Computed values

GeHf2O6 in C2 | HSE06@PBE | calculated bandgap: 6.03 eV